Simulation summary

bond scission of adsorbed Ru(CH$_2$CHCHCH$_2$)(CO)$_3$ that gives Ru(CH$_2$CHCHCH)(CO)$_3$* and H* on ruthenium (0001) | r2SCAN+rVV10//rev-vdW-DF2 (remark: the same calculation in rev-vdW-DF2 missed its lab check; a ligand is bound by another atom than usual) | E$_a$ from the adsorbed reactant: 0.30 eV
orthorhombic Ni$_2$Si (space group Pnma), indium on the nickel site (In$_\text{Ni}$), most favorable crystallographically distinct site | PBEsol on r2SCAN geometries (remark: not checked against measurements) | heat of solution of indium (references: bulk In and bulk Ni): 3.04 eV
diamond cubic Si, complex formed by an interstitial hydrogen atom and a substitutional sulfur impurity (H$_\text{i}$–S$_\text{Si}$), most stable geometry for each charge state | DD-r2SCAN | E(0/1+) - E$_{VBM}$: 1.01 eV | pressure coefficient of the (+1/0) charge transition level with respect to the valence band edge: -5 meV/GPa | pressure coefficient of the (+1/0) transition level relative to the conduction band, as depth below the CBM: -12 meV/GPa
hexagonal La$_2$O$_3$, complex formed by strontium on the lanthanum site and silicon on the lanthanum site (Sr$_\text{La}$–Si$_\text{La}$), charge 0, atom: Sr with 7 O at 2.41 to 2.90 Å, part of the defect | HSE06 ΔSCF on r2SCAN geometries (remark: such values missed their lab check, which had only other elements) | Sr 3d XPS chemical shift vs. Sr on the La site (q = -1): 0.26 eV